Calculated properties

* Co5Ir (C2/m, No. 12): MGGAC density of states within about 0.2 eV of the Fermi level 0.634 states/eV per atom, spin polarisation near the Fermi level -46.07 %, largest spin moment on one atom 1.966 μB
* 211 MAX phase Ta2AlC: HLE17 density of states within about 0.2 eV of the Fermi level 0.373 states/eV per atom
* TiPt4Al (Cmmm, No. 65), (001) biaxial strain, ε = +2%: DFT-HSE06 density of states within about 0.2 eV of the Fermi level 0.340 states/eV per atom, energy relative to the unstrained cell 7.247 meV/atom, mean in-plane stress, positive in tension 3.521 GPa
* PbGe3C2 (P3m1), at 5 GPa: DFT (LDA) (remark: doubtful) density of states within about 0.2 eV of the Fermi level 0.140 states/eV per atom
* ZrPd2Zn3 (P4mm, No. 99), using the TiPd2Zn3 cell parameters: mBEEF density of states within about 0.2 eV of the Fermi level 0.577 states/eV per atom
* Zr5Ga (P4/mmm): MS-PBEl density of states within about 0.2 eV of the Fermi level 1.134 states/eV per atom
* AgCu2Ga (P4/mmm, No. 123), using the RhCu2Ga cell parameters: SCAN density of states within about 0.2 eV of the Fermi level 0.262 states/eV per atom, mean Fermi velocity 11.50 10⁵ m/s
* CaLaPdZn (Amm2, No. 38): DFT-r2SCAN density of states within about 0.2 eV of the Fermi level 0.716 states/eV per atom, mean Fermi velocity 3.462 10⁵ m/s, Drude plasma energy (mean over directions) 3.158 eV, resistivity times mean free path, ρλ (mean over directions) 19.63 10⁻¹⁶ Ω m²
* Cr2AlB (P6_3/mmc, No. 194), uniaxial [11-20] strain of +1.6%: DFT-r2SCAN density of states within about 0.2 eV of the Fermi level 0.774 states/eV per atom, energy relative to the unstrained cell 2.087 meV/atom, uniaxial stress, positive in tension 3.932 GPa
* dimolybdenum trioxide (Mo2O3) (R-3c, No. 167), uniaxial [11-20] strain of +0.5%: TASK density of states within about 0.2 eV of the Fermi level 0.132 states/eV per atom
* SrPdCuZn (R3m, No. 160): r²SCAN+D3(BJ)-ATM density of states within about 0.2 eV of the Fermi level 0.397 states/eV per atom, mean Fermi velocity 6.959 10⁵ m/s
* LaZnAs (P3m1), on the lattice of LaAuAs: HISS+SOC density of states within about 0.2 eV of the Fermi level 0.106 states/eV per atom
* W3Co (Pm-3n, No. 223), using the V3Co cell parameters: DFT-HSE06 density of states within about 0.2 eV of the Fermi level 0.479 states/eV per atom, spin polarisation near the Fermi level -27.50 %, largest spin moment on one atom 1.760 μB
* MgTlO6Br (P312, No. 149), using the MgTlO6I cell parameters: DFT-PBEsol density of states within about 0.2 eV of the Fermi level 0.518 states/eV per atom
* BaNiSe3 (P6_3/mmc, No. 194): DFT (LDA) density of states within about 0.2 eV of the Fermi level 0.637 states/eV per atom
* La2FeZnO6 (R-3), at 20 GPa: DFT-r2SCAN density of states within about 0.2 eV of the Fermi level 0.125 states/eV per atom, spin polarisation near the Fermi level 98.13 %, largest spin moment on one atom 3.356 μB
* Pd5Sn (C2/m), -1.5% biaxial strain in the (010) plane: AM05 density of states within about 0.2 eV of the Fermi level 0.681 states/eV per atom
* HfZr2Cu (P4/mmm, No. 123), +1.6% biaxial strain in (001), no Poisson relaxation: optB88-vdW density of states within about 0.2 eV of the Fermi level 0.889 states/eV per atom, mean Fermi velocity 2.848 10⁵ m/s, energy relative to the unstrained cell 8.004 meV/atom, mean in-plane stress, positive in tension 3.747 GPa
* Sc2AsTe (R3m, No. 160): DFT-PBEsol density of states within about 0.2 eV of the Fermi level 0.546 states/eV per atom, mean Fermi velocity 3.398 10⁵ m/s, Drude plasma energy (mean over directions) 2.953 eV, Drude plasma energy (in the basal plane) 3.463 eV, Drude plasma energy (along c) 1.474 eV, resistivity times mean free path, ρλ (mean over directions) 21.15 10⁻¹⁶ Ω m²
* SrAg4Sb2 (R-3m, No. 166), uniaxial [11-20] strain of +3%: SCAN+rVV10 density of states within about 0.2 eV of the Fermi level 0.126 states/eV per atom
* AuZn (Pm-3m, No. 221), using the AuCu cell parameters: OFR2 density of states within about 0.2 eV of the Fermi level 0.221 states/eV per atom, mean Fermi velocity 15.44 10⁵ m/s
* Sn2In2STe4 (P-3m1, No. 164): r²SCAN-L density of states within about 0.2 eV of the Fermi level 0.084 states/eV per atom
* HfRu2Si2 (I4/mmm, No. 139): optB88-vdW density of states within about 0.2 eV of the Fermi level 0.350 states/eV per atom
* Ti (P6/mmm): PBEsol+SOC density of states within about 0.2 eV of the Fermi level 1.010 states/eV per atom, mean Fermi velocity 2.178 10⁵ m/s